Calculated properties

Calculations on the aqueous cleavage of the Si-O bond of SiF3-OSi(OH)2F (a cluster model of SiO2) by F⁻ (3 further explicit waters, etchant at 1 mol/L, associative path) with r²SCAN-D4/SMD//B3LYP-D4 (remark: this method missed its lab check) yield a Gibbs free energy of association of the separated reactants into the reactant complex at 25 °C of -3.5 kJ/mol, a ΔG for forming the first intermediate, an adduct, from the separate reactants at 25 °C of -52.4 kJ/mol, a ΔG‡(TS2) with respect to the separated reactants for Si–O bond formation at 25 °C of -27.6 kJ/mol, a relative Gibbs energy of the adduct INT2 (25 °C, separated reactants as zero) of -44.6 kJ/mol, a Gibbs free energy of the third transition state (Si–O cleavage with 2 H transfers) relative to the separated reactants at 25 °C of -15.0 kJ/mol and a relative Gibbs energy of the post-reaction complex (25 °C, separated reactants as zero) of -42.5 kJ/mol. Calculations on the aqueous cleavage of the Si-O bond of SiF3-OGe(OH)3 (a cluster model of SiGe's oxide) by water (helped by H3PO4) (3 further explicit waters, etchant at 1 mol/L, associative path) with r²SCAN-D4/SMD//B3LYP-D4 (remark: this method missed its lab check) yield a Gibbs free energy of association of the separated reactants into the reactant complex at 25 °C of 18.9 kJ/mol, a ΔG of TS1 for Si-O bond formation at 25 °C with respect to the separate reactants of 25.4 kJ/mol, a ΔG for forming the first intermediate, an adduct, from the separate reactants at 25 °C of -6.7 kJ/mol, a ΔG‡(TS2) with respect to the separated reactants for Si–O bond formation at 25 °C of 25.6 kJ/mol, a relative Gibbs energy of the adduct INT2 (25 °C, separated reactants as zero) of 11.8 kJ/mol and a Gibbs free energy of TS3 (Si-O bond cleavage and H transfer) relative to the separated reactants at 25 °C of 35.2 kJ/mol. With ωB97M-V/C-PCM//B3LYP-D4, we obtain for HF-induced Si–Si bond scission in the silicon model cluster SiH₂(OH)–SiF₃ in the aqueous phase (associative pathway, 3 additional explicit waters, etchant concentration 1 mol/L) (remark: this method missed its lab check) a Gibbs free energy of association of the separated reactants into the reactant complex at 25 °C of 23.0 kJ/mol, a free energy of activation from the separated reactants to the first transition state at 25 °C (Si–F bond formation with 2 hydrogen transfers) of 42.4 kJ/mol, a ΔG for forming the first intermediate, an adduct, from the separate reactants at 25 °C of 26.0 kJ/mol, a Gibbs free energy ΔG at 25 °C of the second transition state, in which the Si–Si bond breaks, referenced to infinitely separated reactants of 40.5 kJ/mol, a Gibbs free energy of the second intermediate (bond cleaved, new group on the central atom) relative to the separated reactants at 25 °C of 28.1 kJ/mol and a Gibbs free energy change from the separate reactants to transition state 3 (forming the Si–O bond and transferring H) at 25 °C of 24.8 kJ/mol. Calculations on the attack of OH⁻ on Si(OH)₃-OTi(OH)₃ (a cluster representing titanium silicate) that breaks the Si–O bond in water (associative pathway, 3 additional explicit waters, etchant concentration 1 mol/L) with ωB97M-V/C-PCM//B3LYP-D4 (remark: this method missed its lab check; includes the metal's uptake of water; the metal may hold too few waters; forms with a further bridge, which can be much lower, were left out) yield a Gibbs free energy of association of the separated reactants into the reactant complex at 25 °C of -66.4 kJ/mol, a free energy of activation from the separated reactants to the first transition state at 25 °C (Si–O bond formation with 2 hydrogen transfers) of 20.8 kJ/mol, a ΔG(separated reactants → intermediate adduct) at 25 °C of -13.8 kJ/mol, a Gibbs energy at 25 °C of the second transition state, where the silicon–oxygen bond breaks, referenced to infinitely separated reactants of 0.6 kJ/mol and a relative Gibbs energy of the post-reaction complex (25 °C, separated reactants as zero) of -39.5 kJ/mol. Calculations on the aqueous cleavage of the Si-N bond of Si(OH)3-NH2 (a cluster model of silicon nitride) by HCl (3 further explicit waters, etchant at 1 mol/L, its parts already together, associative path) with r²SCAN-D4/SMD//B3LYP-D4 (remark: this method missed its lab check) yield a Gibbs free energy of association of the separated reactants into the reactant complex at 25 °C of -29.9 kJ/mol, a ΔG of TS1 for Si-Cl bond formation at 25 °C with respect to the separate reactants of 0.9 kJ/mol, a ΔG(separated reactants → intermediate adduct) at 25 °C of -7.8 kJ/mol, a Gibbs energy at 25 °C of the second transition state, where the silicon–nitrogen bond breaks, referenced to infinitely separated reactants of 23.2 kJ/mol and a relative Gibbs energy of the post-reaction complex (25 °C, separated reactants as zero) of -13.2 kJ/mol. Calculations on the aqueous cleavage of the Si-H bond of Si(OSiH3)3-H (a cluster model of silicon's native oxide) by water (pure water, 3 explicit water molecules added, via the associative pathway) with ωB97M-V/C-PCM//B3LYP-D4 (remark: this method missed its lab check) yield a Gibbs free energy of association of the separated reactants into the reactant complex at 25 °C of 31.4 kJ/mol, a free energy of activation from the separated reactants to the first transition state at 25 °C (Si–O bond formation with 2 hydrogen transfers) of 98.7 kJ/mol, a ΔG(separated reactants → intermediate adduct) at 25 °C of 88.6 kJ/mol, a relative Gibbs energy of TS2 (Si-H cleavage and H transfer, 25 °C, separated reactants = 0) of 117.7 kJ/mol and a relative Gibbs energy of the post-reaction complex (25 °C, separated reactants as zero) of -68.2 kJ/mol. Calculations on the aqueous cleavage of the Ge-Ge bond of Ge(GeH3)(OH)2-GeH3 (a cluster model of germanium) by HF with acetic acid (3 further explicit waters, etchant at 1 mol/L, its parts already together, associative path) with PBE0-D3(BJ)/SMD//B3LYP-D4 (remark: this method missed its lab check) yield a Gibbs free energy of association of the separated reactants into the reactant complex at 25 °C of 7.6 kJ/mol, a free energy of activation from the separated reactants to the first transition state at 25 °C (Ge–F bond formation with 2 hydrogen transfers) of 51.0 kJ/mol, a ΔG for forming the first intermediate, an adduct, from the separate reactants at 25 °C of 12.8 kJ/mol, a free energy of the second transition state (Ge–Ge bond breaking with hydrogen transfer) with respect to the isolated reactants at 25 °C of 128.6 kJ/mol, a Gibbs free energy of the second intermediate (bond cleaved, new group on the central atom) relative to the separated reactants at 25 °C of 118.3 kJ/mol and a ΔG(TS3, 2 H transfers) vs. separated reactants at 25 °C of 122.6 kJ/mol. With r²SCAN-D4/SMD//B3LYP-D4, we obtain for the oxidative attack of aqueous H₂O₂ on the Si–C bond of the Si(OSiH₃)₃-CH₃ cluster used to model a low-κ organosilicate (explicit solvation by 3 extra waters, 1 molar etchant, oxidation in more than one elementary step) (remark: this method missed its lab check) a Gibbs free energy of association of the separated reactants into the reactant complex at 25 °C of 30.8 kJ/mol, a ΔG(separated reactants → intermediate adduct) at 25 °C of 96.1 kJ/mol, a Gibbs energy of the second transition state relative to the separated reactants (C-O forms, Si-C breaks and O-O breaks, 25 °C) of 122.7 kJ/mol and a relative Gibbs energy of the post-reaction complex (25 °C, separated reactants as zero) of -308.6 kJ/mol. Calculations on hydrolytic B-O cleavage of B(OH)₂-OSi(OH)₃ (a cluster representing borosilicate glass) by aqueous acid (H₃O⁺) (no further explicit waters, etchant at 1 mol/L, associative path) with PBE0-D3(BJ)/SMD//B3LYP-D4 (remark: this method missed its lab check; with so few waters the separated reactants lie too high, so the etchant seems too reactive) yield a Gibbs free energy of association of the separated reactants into the reactant complex at 25 °C of -18.8 kJ/mol, a ΔG of TS1 for B-O bond formation at 25 °C with respect to the separate reactants of 68.4 kJ/mol, a ΔG(separated reactants → intermediate adduct) at 25 °C of 50.0 kJ/mol and a relative Gibbs energy of the post-reaction complex (25 °C, separated reactants as zero) of 7.5 kJ/mol. Calculations on aqueous Si-N scission with the HF/H₃O⁺ pair as the etchant (Si(CH₃)₃-NHSiH₃ cluster for SiCN) (3 extra explicit H2O, [preassociated etchant] = 1 M, direct route, no adduct) with LC-ωPBE-D3(BJ)/SMD//B3LYP-D4 (remark: this method missed its lab check) yield a Gibbs free energy of association of the separated reactants into the reactant complex at 25 °C of -9.1 kJ/mol, a Gibbs energy of activation Δ‡G at 25 °C referenced to the separated reactants (Si–F bond making, Si–N bond breaking, hydrogen transfer) of 21.7 kJ/mol and a relative Gibbs energy of the post-reaction complex (25 °C, separated reactants as zero) of -60.2 kJ/mol. With LC-ωPBE-D3(BJ)/SMD//B3LYP-D4, we obtain for ethylenediamine-assisted hydrolysis of the Si–O bond in the low-k organosilicate cluster model Si(CH₃)(OH)₂–OSiH₃ in aqueous solution (associative pathway, 3 additional explicit waters, etchant concentration 1 mol/L) (remark: this method missed its lab check) a Gibbs free energy of association of the separated reactants into the reactant complex at 25 °C of 0.1 kJ/mol, a free energy of activation from the separated reactants to the first transition state at 25 °C (Si–O bond formation with 2 hydrogen transfers) of 52.7 kJ/mol, a ΔG(separated reactants → intermediate adduct) at 25 °C of 45.4 kJ/mol, a Gibbs energy at 25 °C of the second transition state, where the silicon–oxygen bond breaks, referenced to infinitely separated reactants of 62.2 kJ/mol and a relative Gibbs energy of the post-reaction complex (25 °C, separated reactants as zero) of 9.0 kJ/mol. With PBE0-D3(BJ)/SMD//B3LYP-D4, we obtain for HF attack on an Y(OH)₂(H₂O)-OY(OH)₂(H₂O) cluster representing Y₂O₃ with Y–O bond rupture in aqueous medium (3 additional explicit waters, etchant concentration 1 mol/L, via initial coordination of the entering group to the metal) (remark: this method missed its lab check; includes the metal's uptake of water; the metal may hold too few waters; forms with a further bridge, which can be much lower, were left out) a Gibbs free energy of association of the separated reactants into the reactant complex at 25 °C of -83.1 kJ/mol, a ΔG of TS1 for Y-F bond formation at 25 °C with respect to the separate reactants of -64.5 kJ/mol, a free energy at 25 °C of the intermediate with the bond unbroken and a new non-aqua ligand on the metal centre, relative to the isolated reactants of -102.6 kJ/mol, a Gibbs energy at 25 °C of the second transition state, where the yttrium–oxygen bond breaks, referenced to infinitely separated reactants of -74.8 kJ/mol and a relative Gibbs energy of the post-reaction complex (25 °C, separated reactants as zero) of -86.9 kJ/mol. With ωB97M-V/SMD//B3LYP-D4, we obtain for the aqueous cleavage of the Si-Si bond of Si(OH)-Si at a corner of a ten-atom cage cut from silicon and capped with H, as on a (111) face (a cluster model of silicon) by F⁻ (associative pathway, 3 additional explicit waters, etchant concentration 1 mol/L) (remark: this method missed its lab check) a Gibbs free energy of association of the separated reactants into the reactant complex at 25 °C of 18.9 kJ/mol, a ΔG of TS1 for Si-F bond formation at 25 °C with respect to the separate reactants of 40.3 kJ/mol, a ΔG for forming the first intermediate, an adduct, from the separate reactants at 25 °C of 31.8 kJ/mol, a Gibbs free energy of the second intermediate (bond cleaved, new group on the central atom) relative to the separated reactants at 25 °C of 45.9 kJ/mol, a ΔG(separated reactants → H-transfer TS3) at 25 °C of 64.1 kJ/mol and a relative Gibbs energy of the post-reaction complex (25 °C, separated reactants as zero) of -47.0 kJ/mol. With ωB97M-V/SMD//B3LYP-D4, we obtain for the breaking of the Si-O bond in a cluster model of SiO₂, Si(OSiH₃)₂(OH)-OSiH₃, by aqueous H₂O₂ along a pathway that preserves the latter's O-O bond (associative pathway, 3 additional explicit waters, etchant concentration 1 mol/L) (remark: this method missed its lab check) a Gibbs free energy of association of the separated reactants into the reactant complex at 25 °C of 25.4 kJ/mol, a ΔG for forming the first intermediate, an adduct, from the separate reactants at 25 °C of 74.0 kJ/mol, a ΔG‡(TS2, H transfer) measured from the separated reactants at 25 °C of 84.6 kJ/mol, a relative Gibbs energy of the adduct INT2 (25 °C, separated reactants as zero) of 81.1 kJ/mol, a ΔG(separated reactants → Si-O cleavage TS3) at 25 °C of 84.4 kJ/mol and a relative Gibbs energy of the post-reaction complex (25 °C, separated reactants as zero) of 46.6 kJ/mol. With r²SCAN-D4/SMD//B3LYP-D4, we obtain for the aqueous cleavage of the Si-Si bond of Si(SiH3)2(OH)-SiH3 (a cluster model of silicon) by H3PO4 (3 further explicit waters, etchant at 1 mol/L, direct path with no adduct) (remark: this method missed its lab check) a Gibbs free energy of association of the separated reactants into the reactant complex at 25 °C of 13.3 kJ/mol, a Gibbs energy of the transition state relative to the separated reactants (Si-O forms, Si-Si breaks and H transfer, 25 °C) of 118.2 kJ/mol and a relative Gibbs energy of the post-reaction complex (25 °C, separated reactants as zero) of -65.7 kJ/mol. With r²SCAN-D4/SMD//B3LYP-D4, we obtain for the aqueous cleavage of the Si-O bond of Si(CH2SiH3)(OH)2-OSiH3 (a cluster model of a low-k film or a silane's monolayer) by HF with H3O⁺ (3 further explicit waters, etchant at 1 mol/L, its parts already together, associative path) (remark: this method missed its lab check) a Gibbs free energy of association of the separated reactants into the reactant complex at 25 °C of 14.9 kJ/mol, a free energy of activation from the separated reactants to the first transition state at 25 °C (Si–F bond formation with 3 hydrogen transfers) of 70.8 kJ/mol, a ΔG for forming the first intermediate, an adduct, from the separate reactants at 25 °C of 31.3 kJ/mol, a relative Gibbs energy of the adduct INT2 (25 °C, separated reactants as zero) of 26.4 kJ/mol, a ΔG(separated reactants → H-transfer TS3) at 25 °C of 46.6 kJ/mol and a Gibbs energy of the third reaction intermediate (adduct) minus the summed Gibbs energies of the individual reactants at 25 °C of 45.3 kJ/mol. With LC-ωPBE-D3(BJ)/SMD//B3LYP-D4, we obtain for the aqueous oxidation of the Si-Ge bond of SiF3-GeH3 (a cluster model of SiGe) by peracetic acid (3 further explicit waters, etchant at 1 mol/L, multistep oxidation) (remark: this method missed its lab check) a Gibbs free energy of association of the separated reactants into the reactant complex at 25 °C of 30.8 kJ/mol, a ΔG at 25 °C from the separated reactants to the first transition state (Si–O bond formation with hydrogen transfer) of 34.7 kJ/mol, a ΔG(separated reactants → intermediate adduct) at 25 °C of 28.7 kJ/mol, a relative Gibbs energy of TS2 at 25 °C (forming Ge–O, breaking Si–Ge and O–O, transferring H, separated reactants = 0) of 65.7 kJ/mol and a relative Gibbs energy of the post-reaction complex (25 °C, separated reactants as zero) of -451.2 kJ/mol. With LC-ωPBE-D3(BJ)/SMD//B3LYP-D4, we obtain for aqueous-phase scission of the silicon–oxygen bond in Si(OSiH₃)(OH)₂-OSiH₃ (a molecular model for SiO₂) by the HF₂⁻ ion (associative pathway, 3 additional explicit waters, etchant concentration 1 mol/L) (remark: this method missed its lab check) a Gibbs free energy of association of the separated reactants into the reactant complex at 25 °C of 18.3 kJ/mol, a ΔG at 25 °C from the separated reactants to the first transition state (Si–F bond formation with hydrogen transfer) of 54.9 kJ/mol, a ΔG for forming the first intermediate, an adduct, from the separate reactants at 25 °C of 39.1 kJ/mol, a relative Gibbs energy of the adduct INT2 (25 °C, separated reactants as zero) of 44.7 kJ/mol, a ΔG(separated reactants → Si-O cleavage TS3) at 25 °C of 48.9 kJ/mol and a relative Gibbs energy of the post-reaction complex (25 °C, separated reactants as zero) of 24.2 kJ/mol. With PBE0-D3(BJ)/SMD//B3LYP-D4, we obtain for the aqueous cleavage of the Si-Si bond of Si(OH)3-SiH3 (a cluster model of silicon) by HF2⁻ (no further explicit waters, etchant at 1 mol/L, associative path) (remark: this method missed its lab check; with so few waters the separated reactants lie too high, so the etchant seems too reactive) a Gibbs free energy of association of the separated reactants into the reactant complex at 25 °C of -7.7 kJ/mol, a ΔG of TS1 for Si-F bond formation at 25 °C with respect to the separate reactants of 32.7 kJ/mol, a ΔG(separated reactants → intermediate adduct) at 25 °C of 16.8 kJ/mol, a relative Gibbs energy of TS2 at 25 °C (Si-Si bond cleavage and 2 H transfers, separated reactants = 0) of 43.0 kJ/mol and a relative Gibbs energy of the post-reaction complex (25 °C, separated reactants as zero) of -85.7 kJ/mol. With LC-ωPBE-D3(BJ)/SMD//B3LYP-D4, we obtain for the hydrolytic cleavage of the Si-Si bond of SiH₂(OH)-SiH₂SiH₃ in liquid water (cluster model for Si) (adduct-free direct route in pure H₂O, 3 explicit waters in addition to the reactants) (remark: this method missed its lab check) a Gibbs free energy of association of the separated reactants into the reactant complex at 25 °C of 14.1 kJ/mol, a G_rel of TS1 (Si-O formation, Si-Si scission, H transfer, T = 25 °C, isolated reactants as zero) of 109.4 kJ/mol, a free energy at 25 °C of the bond-cleaved intermediate with a new group on the centre, relative to the isolated reactants of 83.0 kJ/mol, a ΔG‡ of TS2 (2 H transfers) measured from the separated reactants at 25 °C of 86.3 kJ/mol and a relative Gibbs energy of the post-reaction complex (25 °C, separated reactants as zero) of -74.0 kJ/mol. Calculations on the wet-etch step in which aqueous HF₂⁻ cleaves Si(OH)₃-H at the Si-H bond (associative pathway, 3 additional explicit waters, etchant concentration 1 mol/L) with DLPNO-CCSD(T)/CBS//B3LYP-D4 plus ωB97M-V/SMD solvation (remark: this method missed its lab check) yield a Gibbs free energy of association of the separated reactants into the reactant complex at 25 °C of 7.2 kJ/mol, a ΔG at 25 °C from the separated reactants to the first transition state (Si–F bond formation with hydrogen transfer) of 47.1 kJ/mol, a ΔG(separated reactants → intermediate adduct) at 25 °C of 24.3 kJ/mol, a relative Gibbs energy of TS2 (Si-H cleavage and H transfer, 25 °C, separated reactants = 0) of 61.1 kJ/mol and a relative Gibbs energy of the post-reaction complex (25 °C, separated reactants as zero) of -90.8 kJ/mol. Calculations on the wet-etch step in which aqueous OH⁻ cleaves the SiC or SiCO model cluster Si(OH)₃-C(SiH₃)₃ at the Si-C bond (associative pathway, 3 additional explicit waters, etchant concentration 1 mol/L) with r²SCAN-D4/SMD//B3LYP-D4 (remark: this method missed its lab check) yield a Gibbs free energy of association of the separated reactants into the reactant complex at 25 °C of -26.1 kJ/mol, a ΔG of TS1 for Si-O bond formation at 25 °C with respect to the separate reactants of 36.3 kJ/mol, a ΔG(separated reactants → intermediate adduct) at 25 °C of 17.6 kJ/mol, a ΔG_TS2 relative to the free reactants (Si-C breaking with H transfer, T = 25 °C) of 39.8 kJ/mol and a relative Gibbs energy of the post-reaction complex (25 °C, separated reactants as zero) of -86.6 kJ/mol. Calculations on Si–O bond cleavage in the low-k organosilicate cluster model Si(OSiH₃)₂(CH₃)–OSiH₃ by F⁻ with NH₄⁺ in aqueous solution (associative reaction path, 1 M etchant as a preformed complex, 3 added explicit waters) with ωB97M-V/C-PCM//B3LYP-D4 (remark: this method missed its lab check) yield a Gibbs free energy of association of the separated reactants into the reactant complex at 25 °C of 42.4 kJ/mol, a ΔG of TS1 for Si-F bond formation at 25 °C with respect to the separate reactants of 57.4 kJ/mol, a ΔG(separated reactants → intermediate adduct) at 25 °C of 51.2 kJ/mol, a Gibbs energy at 25 °C of the second transition state, where the silicon–oxygen bond breaks, referenced to infinitely separated reactants of 81.8 kJ/mol and a relative Gibbs energy of the post-reaction complex (25 °C, separated reactants as zero) of 64.5 kJ/mol. Calculations on the aqueous cleavage of the Si-O bond of Si(C2H5)(OH)2-OSiH3 (a cluster model of a low-k film or a silane's monolayer) by OH⁻ (associative pathway, 3 additional explicit waters, etchant concentration 1 mol/L) with PBE0-D3(BJ)/SMD//B3LYP-D4 (remark: this method missed its lab check) yield a Gibbs free energy of association of the separated reactants into the reactant complex at 25 °C of -15.8 kJ/mol, a ΔG of TS1 for Si-O bond formation at 25 °C with respect to the separate reactants of 57.5 kJ/mol, a ΔG(separated reactants → intermediate adduct) at 25 °C of 41.3 kJ/mol, a Gibbs energy at 25 °C of the second transition state, where the silicon–oxygen bond breaks, referenced to infinitely separated reactants of 46.3 kJ/mol and a relative Gibbs energy of the post-reaction complex (25 °C, separated reactants as zero) of -11.7 kJ/mol.